Simulation summary

HSE06 gives a regular Si-Si bond site near the interface in model 3 of the SiO$_{2}$/Si(001) stack (1.6 Å into the Si from interface 1, total charge 0, reaction: Si-Si + NH3 → Si-NH2 + H-Si) (remark: one path at one site in one model; not checked against measurements) an energy of the initial state relative to the neutral site alone and NH3 in the gas of 0.20 eV, an energy of the transition state relative to the neutral site alone and NH3 in the gas of 3.00 eV and an energy of the final state relative to the neutral site alone and NH3 in the gas of 1.32 eV.

r2SCAN gives V_O near the interface of SiO$_{2}$ on Si$_{0.75}$Ge$_{0.25}$(001), Si$_{0.75}$Ge$_{0.25}$ lattice-matched in plane to Si (5.7 Å into the amorphous SiO2 from interface 1, total charge 0, reaction: Si-Si + NH3 → Si-NH2 + H-Si) (remark: one path at one site in one model; an end point may not be fully relaxed; may include a change elsewhere in the stack; not checked against measurements) an energy of the initial state relative to the neutral site alone and NH3 in the gas of -0.38 eV, an energy of the transition state relative to the neutral site alone and NH3 in the gas of 0.81 eV and an energy of the final state relative to the neutral site alone and NH3 in the gas of -1.45 eV.